Computed values

Formula & Space group & Case & Functional & Remark & Result \\
\hline
rhombohedral YInSe₂ & R3m & (112̄0) slab, 6.1 Å thick film & r2SCAN+SOC & - & ionization energy 4.6 eV \\
Sr2ZrTiO6 & Fm-3m & - & GGA-PBEsol & - & mean clamped-ion dielectric constant 5.352; directionally averaged long-wavelength refractive index 2.313; birefringence n∥ − n⊥ relative to the optic axis 0.000 \\
rhombohedral Co₄NiCu & R3 & Rh at the Co position (next to 6 Co, 3 Cu and 3 Ni), 1 of 16 replaced & HSE & doubtful: the cell isn't fully relaxed & average DOS within approximately ±0.4 eV of the Fermi level 0.275 states/eV per atom; spin polarization ratio near the Fermi energy -17.95 %; total spin moment per cell 34.37 μB; maximum site-projected spin moment 2.181 μB \\
cubic ReO3 & Pm-3m & S substituting for O, 1 in 24 & GGA-PBEsol & - & average DOS within approximately ±0.4 eV of the Fermi level 0.262 states/eV per atom \\
monoclinic Pt₃Se₄Te₂ & Cm & 2D form, 2-layer & LDA & doubtful & CBM depth below vacuum 4.4 eV \\
monoclinic ordered In₀.₂Ga₀.₈As₀.₈Sb₀.₂ & Cm & neutral In-on-As antisite (site 2 of 4), 30-atom cell, chemical potentials of the pure elements & PET-OMat-S (machine-learned potential) & - & formation energy E_f 2.0 eV \\
rhombohedral Ca₂Pd₃Bi & R3̄m & neutral H interstitial, 24-atom cell, chemical potentials of the pure elements & HSE & doubtful: it includes the strain energy of another functional's geometry & formation energy E_f -0.1 eV \\
tetragonal Sc₂N & I4₁/amd & (001) slab, 7.1 Å thick film & PET-OMAD-S (machine-learned potential) & - & E_surf 1.2 J/m² \\
orthorhombic K₂AgAuS₂ & Amm2 & - & r2SCAN+SOC & - & mean atomic volume 25 Å^3/atom \\
monoclinic MnNiS₄ & C2/m & - & r2SCAN+rVV10 & - & average DOS within approximately ±0.4 eV of the Fermi level 0.332 states/eV per atom; spin polarization ratio near the Fermi energy -24.20 %; maximum site-projected spin moment 2.966 μB \\
rhombohedral Mg₂Fe₃P & R3̄m & neutral P vacancy defect, periodic cell with 24 atoms & HSEsol & not the ground state & total spin moment per cell 31.48 μB; maximum site-projected spin moment 3.073 μB \\
monoclinic CsAgS₃ & C2/c & (001) slab, 10.3 Å thick film & HSE & - & CBM depth below vacuum 2.7 eV \\
MgCd3Zn4O8 & Pm & N substituting for O (site 8 of 8), 1 in 16 & TASK & - & total spin moment per cell 1 μB; maximum site-projected spin moment 0.578 μB \\
orthorhombic Li₂SiO₃ & Cmc2₁ & B at the Si position, 1 of 6 replaced & LDA & doubtful: it includes the strain energy of another functional's geometry & substitution energy E_sub 3.2 eV \\
tetragonal ordered In₀.₅Ga₀.₃₇₅Al₀.₁₂₅Se & P4̄2m & neutral Se vacancy defect (next to 1 Al and 1 Ga), periodic cell with 32 atoms & r²SCAN & - & average DOS within approximately ±0.4 eV of the Fermi level 0.135 states/eV per atom \\
VMoO5 & Cm & (010) surface, 7.4 Å film & MACE-MPA-0 (machine-learned potential) & - & E_surf 0.5 J/m² \\